DFT results

* non-crystalline In–Ga–Zn oxide with [In]:[Ga]:[Zn] = 1:3:6, Zn atom (neighbours O at 1.95, 1.96, 2.14 and 2.18 Å; nearest metal Zn at 2.91 Å; 1.96 Å from the defect) at an O vacancy (charge +1; the missing O was bonded to 4 Zn; nearest metals Zn at 1.9 Å, Zn at 2.0 Å, Zn at 2.3 Å, Zn at 2.5 Å and Zn at 2.6 Å): r²SCAN (remark: not checked against measurements; a learned potential made the glass; it may ionize in a larger cell; the isotropic part lacks core polarization; this form is never the stable one in HSE06) isotropic ⁶⁷Zn hyperfine coupling 128 MHz, principal ⁶⁷Zn hyperfine value (smallest in size) 122 MHz, principal ⁶⁷Zn hyperfine value (middle in size) 124 MHz, principal ⁶⁷Zn hyperfine value (largest in size) 138 MHz
* organosilicate glass (SiCOH) with CH3/Si = 1/3 (Si<sub>30</sub>C<sub>10</sub>O<sub>55</sub>H<sub>30</sub> model), reaction Si-CH3 + H2O → Si-OH + CH4 of one molecule with one Si-CH3 bond, at one 1.83 Å bond picked for a low product, with the attacked Si bonded to 3 O and 1 C, and the leaving C to 3 H and 1 Si at angles of 109°, 112° and 113° to the bond: PBE0-D3(BJ) on r²SCAN+rVV10 geometries (remark: barely checked against measurements; the glass is a bond-switching model; probably about 0.2 eV too low, to judge by coupled cluster on molecules) transition-state energy (relative to the free gas and the empty glass) 1.66 eV, activation barrier (from the molecule's lowest state beside the bond) 1.60 eV
* α-cristobalite SiO2(101) with 4.9 single silanols per nm², C atom (in CH4InO; bonded to 3 H and In) of the adsorbed product of the step O-InMe2* + H2O → O-InMe(OH)* + CH4 (earlier: InMe3 binds at O-H and loses Me as CH4), coverage 0.61 per nm²: PBEsol ΔSCF on r²SCAN+rVV10 geometries (remark: its lab check passed, but had no case like this; the product may have lower forms) core-level C 1s binding energy (from the vacuum level of the adsorbate-free surface, calibrated to one measured line) 290.26 eV
* NaCl-type ZrP: PBEsol + Boltzmann transport (remark: the same calculation in r2SCAN missed its lab check; the mean free path is too short for Boltzmann transport to be reliable) electron mean free path at 295 K, as ρλ over the phonon-limited resistivity 4.12 nm, current-weighted electron mean free path at 295 K 4.29 nm